## RbScSeS (space group Pm, #6), 1/1 SL
revTPSS results
me*: 0.73 m0

## Y4Ru2Zn2BC (space group P4/mmm, #123), 1/1 SL
r²SCAN results
average volume per atom: 20 Å³/atom

## ScZr3P2 (space group I4mm, #107)
GGA-PBEsol results
density of states within about 0.4 eV of the Fermi energy: 0.574 states/eV per atom

## CoFeAl4 (space group P4/mmm)
r²SCAN results
remark: doubtful
formation energy: -0.4 eV atom⁻¹

## ordered Fe2In0.5Ga0.5 (space group P-3m1, #164), 1/1 SL
r²SCAN results
average volume per atom: 14 Å³/atom

## Cu5Pt5InPb (space group Pmmm, #47), 1/1 SL
r²SCAN results
formation energy: -0.2 eV atom⁻¹

## KGdSe2 (space group R-3m)
mBEEF results
remark: doubtful: it includes the strain energy of another functional's geometry
formation energy: -1.9 eV atom⁻¹

## BaPbZn2Sb2F2 (space group P4mm, #99), 1/1 SL
GGA-PBEsol results
formation energy: -1.3 eV atom⁻¹

## Co4PdPtNi6 (space group P3m1), 1 + 1 superlattice
LDA results
remark: doubtful: it includes the strain energy of another functional's geometry
formation energy: 0.1 eV atom⁻¹

## ordered YCd0.5Zn0.5 (space group Pmma, #51)
LDA results
theoretical Eg: 0.0 eV

## Ir4In3Pb3 (space group P2/c, #13), 2/2 SL
PET-OMAD-S (machine-learned potential) results
bulk modulus B: 124 GPa

## TaZn3 (space group P-6m2, #187)
HISS results
theoretical Eg: 0.0 eV

## CoVSe3 (space group P2_1/m, #11)
r²SCAN results
average volume per atom: 18 Å³/atom

## Pd4Ag2ZnHg (space group P4/mmm, #123), 1/1 SL
SCAN results
formation energy: -0.2 eV atom⁻¹

## Co2ZrSiGe (space group Cmmm, #65), 1/1 SL
MACE-MPA-0 (machine-learned potential) results
average volume per atom: 14 Å³/atom

## ordered RhAl0.5Ga0.5 (space group R-3m, #166), 4/4 SL
GGA-PBEsol results
average volume per atom: 13 Å³/atom